DFT results

Sc₃Hf₃MnSe₂ (#189) by DFT-PBEsol -> density 8.738 g/cm^3, mean nearest-neighbor separation 2.708 Å, lattice parameter a 7.438 Å, lattice constant c 3.503 Å, average distance between Se and its 9 nearest neighbours 2.862 Å
CuAgAl₂Te₄ (#82) by DFT-HSE06 -> density 5.242 g/cm^3, mean nearest-neighbor separation 2.646 Å, lattice parameter a 6.208 Å, lattice constant c 12.10 Å, average distance between Cu and its 4 nearest neighbours 2.625 Å, average distance between Ag and its 4 nearest neighbours 2.777 Å
Pt₂Al (#62) by DFT-r2SCAN -> density 15.81 g/cm^3, mean nearest-neighbor separation 2.549 Å, lattice parameter a 5.413 Å, b 4.076 Å, lattice constant c 7.941 Å, average distance between Pt and its 12 nearest neighbours 2.785 Å
LaSeO (#64) by DFT-PBEsol -> density 6.391 g/cm^3, mean nearest-neighbor separation 2.395 Å, lattice parameter a 13.53 Å, b 5.997 Å, lattice constant c 5.993 Å, mean nearest-neighbour (NN) separation for selenium 2.413 Å
Si3Ge5 (Amm2) by DFT-r2SCAN -> density 4.055 g/cm^3, mean nearest-neighbor separation 2.400 Å, lattice parameter a 3.939 Å, b 9.619 Å, lattice constant c 9.671 Å, average distance between Si and its 4 nearest neighbours 2.411 Å
Au₆CuAgSn₆ (#146) by DFT-r2SCAN -> density 10.73 g/cm^3, mean nearest-neighbor separation 2.728 Å, lattice parameter a 7.998 Å, lattice constant c 17.31 Å, average distance between Ag and its 12 nearest neighbours 3.088 Å, average distance between Cu and its 12 nearest neighbours 3.042 Å
CdHgZn₂Te₂Se₂ (#6) by DFT-PBEsol -> density 6.317 g/cm^3, mean nearest-neighbor separation 2.557 Å, lattice parameter a 7.093 Å, b 4.295 Å, lattice constant c 7.395 Å, conventional-cell β 90.01 °
Ba₃SrCd₄Sb₄Br₄ (#6) by DFT-PBEsol -> density 5.520 g/cm^3, mean nearest-neighbor separation 3.000 Å, lattice parameter a 8.331 Å, b 4.815 Å, lattice constant c 13.45 Å, conventional-cell β 101.7 °
K₃RbCd₂Cl₄Br₄ (#38) by DFT-HSE06 -> density 3.206 g/cm^3, mean nearest-neighbor separation 2.862 Å, lattice parameter a 7.442 Å, b 7.441 Å, lattice constant c 16.63 Å, average distance between Rb and its 9 nearest neighbours 3.594 Å
Mg₃Zn₃Se₄O₂ (#155) by DFT-r2SCAN -> density 4.369 g/cm^3, mean nearest-neighbor separation 2.266 Å, lattice parameter a 7.251 Å, lattice constant c 15.45 Å, average distance between O and its 5 nearest neighbours 2.325 Å, average distance between Se and its 5 nearest neighbours 2.582 Å
CuCdHgGaSe₄ (#5) by DFT-r2SCAN -> density 6.234 g/cm^3, mean nearest-neighbor separation 2.494 Å, average distance between Hg and its 4 nearest neighbours 2.671 Å, average distance between Cd and its 4 nearest neighbours 2.648 Å
Cu₂Ga₂Te₃S (#5) by DFT-r2SCAN -> density 5.677 g/cm^3, mean nearest-neighbor separation 2.414 Å, lattice parameter a 12.95 Å, b 5.865 Å, lattice constant c 5.849 Å, conventional-cell β 116.2 °
Hf₂FeNi₆ (#12) by DFT-r2SCAN -> density 11.15 g/cm^3, mean nearest-neighbor separation 2.456 Å, lattice parameter a 4.735 Å, b 8.006 Å, lattice constant c 6.240 Å, conventional-cell β 105.6 °
Si₈P₇N (#8) by DFT-HSE06 -> density 2.479 g/cm^3, mean nearest-neighbor separation 2.106 Å, lattice parameter a 11.30 Å, b 6.898 Å, lattice constant c 7.833 Å, conventional-cell β 91.62 °
ZnCdHg₂Te₄ (#8) by DFT-PBEsol -> density 6.877 g/cm^3, mean nearest-neighbor separation 2.738 Å, lattice parameter a 30.73 Å, b 4.517 Å, lattice constant c 7.837 Å, conventional-cell β 104.7 °
Co₃NiCu₄ (#42) by DFT-r2SCAN -> density 9.088 g/cm^3, mean nearest-neighbor separation 2.419 Å, lattice parameter a 4.899 Å, b 8.219 Å, lattice constant c 8.889 Å, average distance between Ni and its 12 nearest neighbours 2.513 Å
CsKMgSnS4 (I222) by DFT-r2SCAN -> density 3.292 g/cm^3, mean nearest-neighbor separation 2.659 Å, lattice parameter a 6.686 Å, b 8.139 Å, lattice constant c 8.218 Å, average distance between Cs and its 10 nearest neighbours 3.479 Å
InGaAl₂P₂As₂ (#8) by DFT-r2SCAN -> density 4.090 g/cm^3, mean nearest-neighbor separation 2.431 Å, lattice parameter a 14.88 Å, b 3.999 Å, lattice constant c 6.933 Å, conventional-cell β 117.6 °
Pd₄Ni₂Si₅Ge₃ (#8) by DFT-r2SCAN -> density 6.990 g/cm^3, mean nearest-neighbor separation 2.388 Å, lattice parameter a 18.23 Å, b 3.722 Å, lattice constant c 6.344 Å, conventional-cell β 95.80 °
Pd₅Ag₂CuAuSn₃ (#8) by DFT-r2SCAN -> density 11.21 g/cm^3, mean nearest-neighbor separation 2.724 Å, lattice parameter a 14.60 Å, b 4.026 Å, lattice constant c 8.389 Å, conventional-cell β 124.9 °
MgIn₂AlSn₂ (#72) by DFT-r2SCAN -> density 5.717 g/cm^3, mean nearest-neighbor separation 2.930 Å, lattice parameter a 6.550 Å, b 14.11 Å, lattice constant c 6.518 Å, average distance between Al and its 12 nearest neighbours 3.131 Å
Zr₂TeSe (#26) by DFT-PBEsol -> density 7.352 g/cm^3, mean nearest-neighbor separation 2.759 Å, lattice parameter a 3.629 Å, b 6.762 Å, lattice constant c 7.161 Å, average distance between Te and its 6 nearest neighbours 2.864 Å
Sb2Si2O7 (C2/m) by DFT-HSE06 -> density 4.561 g/cm^3, mean nearest-neighbor separation 1.720 Å, lattice parameter a 6.930 Å, b 9.557 Å, lattice constant c 4.579 Å, conventional-cell β 98.74 °
Ir₂Cu₂S₃O₃ (#8) by DFT-r2SCAN -> density 7.306 g/cm^3, mean nearest-neighbor separation 2.032 Å, lattice parameter a 5.613 Å, b 9.668 Å, lattice constant c 6.135 Å, conventional-cell β 116.5 °
RbAlSe₂ (#40) by DFT-HSE06 -> density 3.068 g/cm^3, mean nearest-neighbor separation 2.665 Å, lattice parameter a 6.093 Å, b 12.91 Å, lattice constant c 7.442 Å, average distance between Se and its 2 nearest neighbours 2.388 Å
Mg₈Hf₃ZrPb₄ (#139) by DFT-r2SCAN -> density 7.863 g/cm^3, mean nearest-neighbor separation 3.105 Å, lattice parameter a 8.794 Å, lattice constant c 9.011 Å, average distance between Hf and its 12 nearest neighbours 3.133 Å, average distance between Zr and its 12 nearest neighbours 3.140 Å
Fe₄NiInGa (#8) by DFT-PBEsol -> density 8.857 g/cm^3, mean nearest-neighbor separation 2.408 Å, average distance between Ga and its 14 nearest neighbours 2.715 Å, average distance between In and its 14 nearest neighbours 2.764 Å
Li₄Cd₂Si₂SeS₅Te₂ (#1) by DFT-PBEsol -> density 3.686 g/cm^3, mean nearest-neighbor separation 2.310 Å, lattice parameter a 6.849 Å, b 7.078 Å, lattice constant c 7.895 Å, average distance between Se and its 4 nearest neighbours 2.499 Å
NaLiMnI2Br2 (C2) by DFT-r2SCAN -> density 3.494 g/cm^3, mean nearest-neighbor separation 2.628 Å, lattice parameter a 9.364 Å, b 9.556 Å, lattice constant c 6.912 Å, conventional-cell β 130.0 °
strontium orthosilicate (Sr₂SiO₄) (#70) by DFT-HSE06 -> density 4.171 g/cm^3, mean nearest-neighbor separation 1.883 Å, lattice parameter a 6.419 Å, b 10.23 Å, lattice constant c 12.96 Å, average distance between Si and its 4 nearest neighbours 1.644 Å; vs experiment: Sr2SiO4 (orthorhombic, Pnma): density 4.506 g/cm³
Ta₂NbMo₁₃ (#123) by DFT-r2SCAN -> density 11.05 g/cm^3, mean nearest-neighbor separation 2.741 Å, lattice parameter a 6.347 Å, lattice constant c 6.349 Å, average distance between Nb and its 8 nearest neighbours 2.752 Å, average distance between Ta and its 8 nearest neighbours 2.755 Å
Ba₂Pb₂Ta₃NbO₁₂ (#107) by DFT-r2SCAN -> density 9.274 g/cm^3, mean nearest-neighbor separation 2.190 Å, lattice parameter a 5.763 Å, lattice constant c 16.36 Å, average distance between Ta and its 6 nearest neighbours 2.031 Å, average distance between Nb and its 6 nearest neighbours 2.066 Å